First-principles data

[r2SCAN+rVV10] α-cristobalite SiO2(101) with a single-silanol density of 4.9 nm⁻², band of the O-H stretch of OH bonded to Hf and Si (one mode per cell) at the reacting site after the step O-HfCl3* + H2O → O-HfCl2(OH)* + HCl (earlier: HfCl4 binds at O-H and loses Cl as HCl), 1.6 nm² cell (remark: the product may have lower forms): mean bond distance of the stretching bonds = 0.969 angstrom, Cartesian interatomic force constant along the bond = 46.4 eV/Å²
[DFT-PBEsol] Pca2₁ Hf0.5Zr0.5O2 with 6.25% Zn on cation sites, compensated by vacancies on 3.12% of O sites, stress-free, one quasi-random Hf15Zr15Zn2O62 cell, uniform polarization reversal with the polar and spacer layers swapping roles (remark: not checked against measurements): ferroelectric switching barrier = 48.7 meV per formula unit, reaction energy of polarization switching, E_final − E_initial, without dopant rearrangement = 37.6 meV per formula unit, ferroelectric polarization P_s along c, half of the total reversal 2P_s = 45.2 μC/cm2
[ωB97X-D3(BJ)] reactant complex of the gas-phase protolysis Co(acac)2 + HCOOH → Co(HCOO)(acac) + Hacac, quartet; Hacac: acetylacetone (enol), acac: acetylacetonate: H-O internuclear distance for the bond formed in going from reactants to products = 1.49 angstrom, H-O Mayer bond order (bond formed by the reaction) = 0.19
[PBEsol on r2SCAN geometries] TiAl3 (I4/mmm), Mo solute, rich limits set by the pure elements or spontaneous vacancies, ignoring other compounds (remark: the same calculation in r2SCAN missed its lab check; this route is in doubt): equilibrium E_a for Al-vacancy-assisted diffusion from the ground-state site, Ti-rich = 3.11 eV, activation energy for Al-vacancy-mediated diffusion at equilibrium under Al-rich conditions, referenced to the most stable site = 5.80 eV
[rev-vdW-DF2] Mo(110) under a methylated silica monolayer that faces it with 2 metal-bound oxygens and 2 hydroxyl groups per Si8O12 cell, a model of a low-k dielectric (remark: not checked against measurements; an idealized interface): energy gained as the hydroxylated monolayer bonds to the metal and releases H2 (positive if favorable) = 0.682 J/m²
[DFT-HSE06] m-HfO2, O-site vacancy paired with an O-site vacancy, in its lowest form at each charge (remark: the supercell may bias an open shell's anisotropy; not checked against measurements): biaxial strain coefficient of the formation energy ((001) plane, tensile strain positive) in charge state -1, Fermi energy at the valence-band maximum = -26 meV/%, formation energy strain slope, uniaxial tension ∥ [100], q = -1, E_F − E_VBM = 0 = -54 meV/%
[DFT-PBEsol] B2 RuAl, Sc at the Ru position (remark: not checked against measurements): diagonal component of the isotropic elastic dipole tensor, P_11 = P_22 = P_33 (positive for lattice expansion) = 11.4 eV
[DFT-r2SCAN] Mn at the Σ3 (112)[1-10] symmetric tilt grain boundary in fcc Cu, substituting on the most compressed Cu site, one solute atom per 0.63 nm² (remark: this method missed its lab check): E_seg relative to a substitutional site in bulk Cu (negative if bound) = 0.21 eV
[r2SCAN+rVV10] lone Mo adatom on a double pseudomorphic Pd layer supported on Mo(110) (remark: a lower site may have been missed; the adatom is metastable, as it's lower once it enters or rearranges the surface; the adatom is partly embedded, or the surface buckles under it; the added element's arrangement is assumed): shortest distance to an Pd atom at the most stable adsorption site = 2.35 angstrom, z_ad − z_top(clean) at the lowest-energy site = 1.24 angstrom, net Bader charge at the lowest-energy adsorption site = 0.90 e, Hirshfeld spin moment (absolute value) of the adsorbed atom at its global-minimum adsorption site = 1.36 μ_B
[PBEsol on r2SCAN+rVV10 geometries] perovskite polymorph of LaScO3, (001) film at +1% biaxial strain, space group P21/m, pseudocubic axes a ≤ b (remark: this method missed its lab check): optical dielectric constant ε_opt (E ∥ a) = 5.12, b-axis optical permittivity = 4.98, clamped-ion dielectric constant in the c direction = 5.13
[DFT-r2SCAN] additional O atom in a-Ru37Ta37N26, mean over cells, without zero-point energy (remark: not checked against measurements; an unconverged hop may be higher; for H in metallic glasses such barriers are mostly above the measured ones; a learned potential made the glass): permeation activation energy (per atom, referenced to gas-phase triplet O2) = -0.97 eV, E_a,diff = 2.46 eV
[r2SCAN+rVV10] EtCOOH adsorbed on Ru(0001), with a full layer of H in fcc hollows, coverage 0.99 per nm², intact (remark: not checked against measurements): adsorption energy, defined as E(adsorbate/surface) − E(surface) − E(free adsorbate) = -0.47 eV
[r2SCAN+rVV10] I-covered W(110) (3.5 I atoms per nm² on the terrace), etch step *WI3 + *I → WI4(g) (the W is an adatom, and takes I from the terrace), 1.13 nm² cell (remark: other bonds change too; the open-shell product is less sure): ΔZPE for the step to the separated products = -0.02 eV
[r2SCAN on r2SCAN+rVV10 geometries] bare CoSi2(111), ending in a Si-Co-Si trilayer, reacted AlH3(NMe3) (split into C3H11AlN (on Co and Si) and H (on Co)), coverage 0.91 per nm² (remark: other products may be lower): work function with the adsorbate present = 3.41 eV
[DFT-HSE06] tetragonal ZrO2, vanadium at the Zr position (remark: this method missed its lab check): upper limit of the stable charge-state range = 1 e
[ωB97M(2)//ωB97M-V] gas-phase reaction CrO2Et2 → CrO2HEt + C2H4 (remark: not checked against measurements): ΔH‡_298K for a single step = 122.6 kJ/mol
[optB88-vdW//rev-vdW-DF2] splitting of chemisorbed SiCl3I into adsorbed SiCl3 and an iodine adatom on Si-terminated MoSi2(112) with the tetragonal structure (remark: not checked against measurements): reaction energy for separately adsorbed reactants and products = -1.60 eV
[harmonic transition-state theory on r2SCAN+rVV10//rev-vdW-DF2] dissociation of adsorbed CH3N(CH2)CH3 into adsorbed CH3N(CH)CH3 and H on the Al/Rh-terminated RhAl(110) surface (remark: the same calculation in rev-vdW-DF2 missed its lab check on barriers): log10 of the forward rate constant in s⁻¹ at 200 °C = 7.0, log10 of the forward rate constant in s⁻¹ at 300 °C = 8.1, log10 of the forward rate constant in s⁻¹ at 400 °C = 8.8, common logarithm of the rate constant of the back reaction in s⁻¹ per site, at 300 °C and unit coverages = 6.3
[ωB97X-D3(BJ)] gas-phase protolysis Cu(Me-amd) + HCl → CuCl + HMe-amd, HMe-amd: N,N'-dimethylacetamidine, Me-amd: N,N'-dimethylacetamidinate: distance between the newly bonded Cu and Cl atoms in the first product = 2.08 angstrom, Mayer bond order (MBO) of the newly formed Cu–Cl bond in the first product = 0.94, charge on Cu in the first product from Hirshfeld population analysis = 0.42 e, length of the newly formed H–N bond in the second product = 1.00 angstrom, Mayer bond index for the H-N bond formed in the second product = 0.97
[CCSD(T)//ωB97X-D3(BJ)] gas-phase ion-pair formation e⁻ + TiCpH → TiCp⁺ + H⁻ + e⁻ (remark: not checked against measurements): thermochemical reaction threshold ΔE(0 K) = 8.06 eV
[DFT-r2SCAN] Os (P63/mmc), freestanding 1.9 nm (10-10) film, 16 atomic layers, both faces Os-terminated and cut 0.79 Å above the next layer, 300 K, current along [0001] (remark: not checked against measurements; magnetic here, unlike the bulk, perhaps spuriously; functionals differ widely on its moments): ballistic conductance normalised to width = 24.3 G₀/nm, ballistic conductance per unit cross-sectional area = 0.994 ×10¹⁵ S/m², ballistic G/A as a fraction of the bulk value = 0.691, relative conductivity σ/σ_bulk (constant-τ approximation, same τ for both) = 0.484, relative contribution of the majority spin channel to the total ballistic conductance = 52 %
[HSE06 ΔSCF on r2SCAN+rVV10 geometries] unpassivated silicon (100) in the p(2×2) tilted-dimer structure, O atom (in CO; bonded to C) of reacted Mo(CO)6 (split into C5MoO5 (on Si) and CO (on Si)), coverage 0.85 per nm² (remark: its lab check passed, but had no case like this; other products may be lower; less sure, as electrons probably drifted into a level that the hole pulls down): binding energy E_b of the oxygen 1s level with respect to the vacuum level of the surface without adsorbates (calibrated to one measured line) = 538.72 eV
[RPBE + transition-state theory with a kT/h prefactor] an O vacancy near the interface of SiO2 on the polar faces of 4H-SiC, 0.9 Å into the amorphous SiO2 from interface 1, the Si face, (0001), of 4H-SiC against SiO2, total charge 0, reaction: Si-Si + H2 → Si-H + H-Si (remark: one path at one site in one model; may include a change elsewhere in the stack; not checked against measurements): base-10 logarithm of the zero-point-corrected forward rate in s⁻¹ at 125 °C = -4.6, base-10 logarithm of the zero-point-corrected forward rate in s⁻¹ at 400 °C = 2.8, log10 of the ZPE-corrected reverse rate constant in s⁻¹ at 125 °C = -12.7, log10 of the ZPE-corrected reverse rate constant in s⁻¹ at 400 °C = -2.0
[DFT-r2SCAN] NbAl3 (I4/mmm), F interstitial, most stable site, F next to 2 Al and 1 Nb, F taken from HF with release of H2 (remark: not checked against measurements): energy of solution ΔE_sol (ZPE not included) = 2.12 eV, E_sol (with ZPE) = 2.08 eV
[PBE0-D3(BJ)//ωB97X-D3(BJ)] gaseous SnMe3(NHMe), name: trimethyl(methylamido)tin (remark: not checked against measurements; the ion is at best metastable): EA_ad = -0.51 eV, VDE (anion) = 0.81 eV
[harmonic transition-state theory on r2SCAN+rVV10//rev-vdW-DF2] the reaction Mo((CH3)3CN)2(N(CH3)2)(NH3)* → Mo((CH3)3CN)2(NH3)* + N(CH3)2* on Mo/N-terminated β-Mo2N(001) (remark: the same calculation in rev-vdW-DF2 missed its lab check on barriers; the program warned about an electronic state; the barrier may be too low, as DFT didn't follow the whole path): log10 of the forward rate constant in s⁻¹ at 200 °C = 3.9, log10 of the forward rate constant in s⁻¹ at 300 °C = 5.7, log10 of the forward rate constant in s⁻¹ at 400 °C = 6.9, common logarithm of the rate constant of the back reaction in s⁻¹ per site, at 300 °C and unit coverages = 4.2
[r2SCAN+rVV10] rock salt-type Al0.83Sc0.17N:In (4.17% of cations), stress-free, one quasi-random Al38Sc8In2N48 cell: Bader charge of Al (average) = 2.53 e, Bader charge of Sc (average) = 1.90 e, Bader charge of In (average) = 1.72 e, Bader charge of N (average) = -2.39 e
[r2SCAN+rVV10] WCl5 adsorbed on bare NiAl(110), coverage 1.08 per nm², intact: sum of the net atomic Bader charges over the adsorbate = -1.71 e, Φ(with adsorbate) − Φ(without adsorbate) = 0.85 eV, absolute Hirshfeld spin moment of the adsorbate = 1.77 μ_B
[ωB97M-V//ωB97X-D3(BJ)] gas-phase unimolecular decomposition of the PdOCl cation to PdCl + O⁺ (remark: not checked against measurements; spin-contaminated): ΔE_diss(0 K) = 5.38 eV
[DFT-HSE06] polar orthorhombic (Pca2_1) ZrO2, La on 12.5% of cation sites, Ti on 6.25% of cation sites, compensating O vacancies on 3.12% of O sites, stress-free, one quasi-random Zr26La4Ti2O62 cell (remark: not checked against measurements; the polar phase is strongly distorted): average high-frequency dielectric constant ε_∞ = 4.63
[ωB97M-V//PBE0-D3(BJ)] gas-phase reaction [Li(NMe2)]2 → 2 Li(NMe2) (remark: not checked against measurements): ΔH_diss(298 K) = 229.9 kJ/mol, reaction Gibbs energy, Δ_rG, at T = 298 K and p = 1 bar = 179 kJ/mol, reaction Gibbs energy, Δ_rG, at T = 500 K and p = 1 bar = 143 kJ/mol, reaction Gibbs energy, Δ_rG, at T = 700 K and p = 1 bar = 108 kJ/mol
[r2SCAN ΔSCF] amorphous SiO2 between TiN(001) electrodes with 1.7 more O per nm², Ti atom (bonded to 5 N at 2.02 to 2.12 Å; 2.2 Å into the electrode from the electrode's outer plane) in a stack (remark: atoms' shifts narrowly missed their lab check; one small model of the interface): Ti 2p3/2 binding energy relative to the Fermi level, calibrated to one measured line = 454.89 eV, XPS binding-energy shift of Ti 2p referenced to the average line in the electrode's interior = -0.20 eV